Calculated properties

Compound & Case & Functional & Remark & Result \\
\hline
polar orthorhombic (Pca21) HfO2 with Ce on 6.25% of the cation sites & (001) film at -2% biaxial strain, one quasi-random Hf30Ce2O64 cell, uniform polarization reversal with the polar and spacer layers swapping roles & r²SCAN+rVV10 & - & mean anion displacement relative to the cations 0.583 Å; effective anion charge averaged over the switching path -2.01 e \\
β-Si$_{3}$N$_{4}$ & substitutional Ge impurity at the N site, 3-fold Si-coordinated N site, mean distance 1.74 Å, total magnetic moment 0 μB for q = +3 and 1 μB for q = +2, metastable configuration for q = +2 & HISS & it has rearranged away from the named sites; one charge is never the lowest (negative U); this method missed its lab check & triple donor level (+3/+2) above E$_{v}$ 1.45 eV; triple donor level (+3/+2) below E$_{c}$ 5.17 eV \\
free-standing (011) slab of polar orthorhombic (Pca21) HfO$_{2}$ with 8 cation layers & bulk P ∥ c, 1×2 cell, 1 × [OH⁻(ads) on the +P face, H⁺(ads) on the −P face] per 74 Å² cell & r²SCAN+rVV10 & not checked against measurements & Δd_7,8/d$_{bulk}$ (cation layers counted from the positive-polarization face) -13.0 % \\
InAs (F-43m) with Sn replacing 3.12% of the In atoms (5.6×10²⁰ cm⁻³) & ordered doping with neutral centers, lattice parameters constrained to undoped r2SCAN+rVV10 values, excluding spin-orbit coupling & TASK on r²SCAN geometries & the same calculation in HSE06 missed its lab check; the Fermi level is uncertain; the sampled k-points may miss some valleys & E$_{F}$ − E$_{V}$ 1.817 eV; absorption-edge blueshift 1.288 eV \\